C4H10Cl4NbS2 (space group #4) by r2SCAN+rVV10 → distance to the convex hull 35 meV per atom, E_coh 3.97 eV atom⁻¹, ρ 2.05 g/cm^3